{"compound": "MoO₆V₃", "space_group": "#155", "method": "r2SCAN+rVV10", "largest atomic moment [μB]": 1.42, "magnetisation [T]": 0.00}